- Ba$_3$SrO$_8$ (space group No. 44): PBEsol (remark: doubtful: the cell and its end members may not have kept one structure) SrO$_2$–BaO$_2$ mixing energy (Cmcm endmembers as reference) 12.37 meV atom⁻¹